We ran DFT (r2SCAN) on the neutral Pb vacancy in Ti2ZrPb3O9 (Pmm2) (Pb-rich chemical potentials) and found that its formation energy is 4.15 eV.
When the (131) face of In2Sc (Cmmm) is calculated with DFT (r2SCAN), the surface energy is 0.86 J/m².
When Sc2V2O7 (Fd-3m) is calculated with r2SCAN+U, the bulk modulus is 223 GPa.
When MnRu5Ga4 (P4/mmm) is calculated with DFT (r2SCAN), the shear modulus is 111 GPa and the Young's modulus is 285 GPa.
We ran hybrid DFT (HSE06) on MgSbF5 (P21/c) and found that its theoretical least direct gap is 5.60 eV and its theoretical band gap with spin-orbit coupling is 5.56 eV.
We ran DFT (r2SCAN) on Cu7Ag16LiP8S32 (I-4) and found that its density is 4.47 g/cm³, its energy above competing phases is 8 meV/atom and its cohesive energy is 3.39 eV/atom.
When LiGe3SbTe5 (R3m) is calculated with DFT (r2SCAN), the density is 5.80 g/cm³, the energy above competing phases is 48 meV/atom and the cohesive energy is 2.91 eV/atom.
We ran DFT (r2SCAN) on Ta4GeB (P4/nbm) and found that its bulk modulus is 234 GPa.
We ran r2SCAN, against HSE06's band edges on Li incorporated on the Bi sublattice in Bi2BaO6 (P-31m) and found that its defect's donor level, below the conduction-band bottom is 0.98 eV, its defect's acceptor level, above the valence-band top is 2.74 eV and its defect's deepest level, from the nearer band edge is 0.98 eV.
When Lu2Mo4O15 (P21/c) is calculated with r2SCAN+U, the formation energy is -2.47 eV per atom.
We ran r2SCAN+rVV10 on InZn3Ni6 (P21/m) and found that its bulk modulus is 178 GPa.
When the (11-20) face of ZrGe2O6 (P-31m) is calculated with DFT (r2SCAN), the surface energy is 1.41 J/m².
When the (100) surface of FeRh6In3 (P21/m) is calculated with DFT (r2SCAN), the surface energy is 1.67 J/m².
When interstitial Cd in Zr4GaN3 (P63/mmc) is calculated with DFT (r2SCAN) (remark: with one Ga atom pushed out of its site, with the framework broken), the binding energy of one added Cd atom is -0.83 eV.
When the (112) face of Au3Pd8 (C2/m) is calculated with DFT (r2SCAN), the work function is 5.28 eV.
When the (010) face of GaLaOSe2 (Pca21) is calculated with HSE06, as a correction to r2SCAN+rVV10, the ionisation energy by HSE06 is 7.22 eV and the electron affinity by HSE06 is 4.72 eV.
When the (11-21) face of NbTaMgBa3O9 (P3m1) is calculated with DFT (r2SCAN), the surface energy is 1.19 J/m².
When the (100) face of L10 PtCo is calculated with r2SCAN+rVV10, the surface energy is 2.61 J/m².
When Ni2TeO3Cl2 (P21/m) is calculated with r2SCAN+U+rVV10, the density is 4.69 g/cm³ and the energy above competing phases is 18 meV/atom.
We ran the study of a defect (r2SCAN+rVV10, against HSE06's band edges) on In incorporated on the Mg sublattice in Zn4MgTe5 (P3m1) and found that its defect's formation energy in mid-gap, under the growth that favours it is 0.39 eV.
When Rh2Se9Cl6 (I41/a) is calculated with hybrid DFT (HSE06), the theoretical least direct gap is 2.53 eV.
When the (201) surface of Y4AsTe3 (Cmmm) is calculated with DFT (r2SCAN), the work function is 2.99 eV.
We ran DFT (r2SCAN) on the (21-30) surface of Ti4Rh3 (R-3) and found that its surface energy is 2.04 J/m².
We ran r2SCAN+rVV10 on MnZnB4C16N16 (P-3m1) and found that its formation energy is 0.19 eV per atom.
We ran hybrid DFT (HSE06) on InCu16La7O32 (C2) and found that its formation energy is -1.57 eV per atom.
We ran DFT (r2SCAN) on YPt2Si (Pnma) and found that its bulk modulus is 157 GPa.
We ran DFT (r2SCAN) on the (101) surface of La2Y3Pt4 (P21/c) and found that its surface energy is 1.07 J/m².
We ran DFT (r2SCAN) on IrV2C (P63/mmc) and found that its shear modulus is 159 GPa and its Young's modulus is 404 GPa.
When SnZnP4O12 (C2/c) is calculated with DFT (r2SCAN), the bulk modulus is 44 GPa.
When Ga2Ca3S6 (R-3m) is calculated with DD-RSH-CAM with spin-orbit coupling, the theoretical band gap is 2.34 eV.
When AlSb (start: r²SCAN) is calculated with G0W0 from r2SCAN, the least direct gap by G0W0 from r2SCAN is 2.51 eV and the excess of the least direct gap over the band gap by G0W0 from r2SCAN is 0.52 eV. Experiment gives it a smallest direct gap of 2.22 eV (300 K).
We ran DFT (r2SCAN) on the (012) face of Cu3Ti (Pmmn) and found that its work function is 4.69 eV.